Simulation summary

formula; space group; system; method; remark; result
tetragonal ordered In0.2Ga0.8Bi; I-4m2, #119; -; DFT-r2SCAN; without LO-TO splitting; maximum zone-center phonon frequency (no LO-TO splitting) 190 1/cm
orthorhombic intermetallic Hf2NbRh6Zn3; Immm, #71; -2.25% strain applied along the [010] axis; MACE-MPA-0 (machine-learned potential); -; "strain energy per atom 1.122 meV/atom; tension-positive uniaxial stress -1.250 GPa"
TlAlS2; C2/c; -; MACE-MPA-0 (machine-learned potential); doubtful: it relaxed to a cell whose proportions differ from the given one's by over 8%; lowest optical phonon frequency at Γ (imaginary shown as negative) 25.17 1/cm
trigonal copper titanium fluoride Cu2TiF6; P-31m, #162; -; MS2; doubtful; average electron effective mass 3.44 m0
Cd2Zn3SSe4; R3m; -4.5% biaxial strain in the (11-20) plane, other dimensions held; DFT (LDA); -; calculated VBM–CBM gap 0.72 eV
VRuCuZn; F-43m; -; DFT-HSE06; -; total magnetic moment per atom 0.47 Bohr magnetons per atom
tetragonal ordered MgSn0.5Si0.5P2; I-4, #82; -; rVV10; -; bulk modulus K 63 GPa
cubic ordered Sc3Ta0.5Nb0.5O; Fm-3m, #225; -; DFT-r2SCAN; -; formation energy from the elements -1.15 eV/atom
monoclinic ordered HgGeP1.5Sb0.5; C2, #5; -; DFT-r2SCAN; -; "Voigt–Reuss–Hill shear modulus 33.06 GPa; Hill Young's modulus EH 84.83 GPa; VRH Poisson's ratio 0.283; polycrystalline longitudinal sound velocity 4.113 km/s; polycrystalline shear wave velocity 2.263 km/s; Debye temperature ΘD from the average sound velocity 258.7 K"
trigonal ordered SnS0.5Te1.5; P-3m1, #164; lattice fixed to that of Mo2STe3; DFT-HSE06; -; average DOS within approximately ±0.4 eV of the Fermi level 0.506 states/eV per atom
hexagonal intermetallic BaHfAu2Ga2; P-6m2, #187; -; rSCAN; doubtful: it includes the strain energy of another functional's geometry; formation energy from the elements -0.65 eV/atom
Pb2Fe2OS2F2; I4/mmm; on the lattice of Ba2Fe2OS2F2; DFT-HSE06; -; total magnetic moment per atom 0.89 Bohr magnetons per atom
trigonal B2AsP; P3m1, #156; 2/2 SL; mBJ; -; calculated VBM–CBM gap 1.64 eV
hexagonal intermetallic Sc3Sn; P6_3/mmc, #194; -; DFT-PBEsol; without LO-TO splitting; maximum zone-center phonon frequency (no LO-TO splitting) 252 1/cm
rhombohedral rubidium mercury antimonide Rb4HgSb2; R-3m, #166; -; DFT-PBEsol; without LO-TO splitting; maximum zone-center phonon frequency (no LO-TO splitting) 187 1/cm
CoSb2-type IrN2; -; (010) in-plane biaxial strain of +2.4%; HISS; -; calculated VBM–CBM gap 1.33 eV
monoclinic intermetallic NbNi4Ga; C2/m, #12; -; DFT-r2SCAN; -; "lattice parameter a 8.275 Å; lattice parameter b 3.448 Å; lattice parameter c 5.413 Å; crystal density 9.035 g/cm³; ⟨dNN⟩ 2.530 Å; lattice angle β of the conventional cell 108.9 deg"
cubic tin gold nitride Sn3AuN; Pm-3m, #221; -; optB86b-vdW; -; V/N 21.0 Å³ per atom
L12 MnPd3; Pm-3m; -; revTPSS; -; formation energy from the elements -0.24 eV/atom
hexagonal hafnium nickel germanide Hf6NiGe2; P-62m, #189; -; DFT-PBEsol; without LO-TO splitting; maximum zone-center phonon frequency (no LO-TO splitting) 224 1/cm
tetragonal Al2CO; I-42d, #122; -; DFT-PBEsol; -; "reciprocal of the direction-averaged inverse hole effective mass 1.272 m0; Voigt–Reuss–Hill shear modulus 77.99 GPa; Hill Young's modulus EH 201.2 GPa; elastic stiffness constant C11 197.4 GPa; elastic stiffness constant C12 148.3 GPa"
orthorhombic ordered Mg0.25Zn0.75O; Cmmm, #65; -1.6% strain applied along the [100] axis; DFT-r2SCAN; -; "orientation-averaged phonon thermal conductivity at room temperature 10.33 W/m·K; average lattice thermal conductivity of the isotopically pure crystal at room temperature 10.47 W/m·K"
Tl2HfBr2I4; C2/m; -; DFT-PBEsol; -; formation energy from the elements -1.08 eV/atom
trigonal barium cadmium fluoride Ba2CdF6; P-3m1, #164; lattice fixed to that of Ba2MgF6; DFT-HSE06; -; calculated direct gap Eg,dir 7.612 eV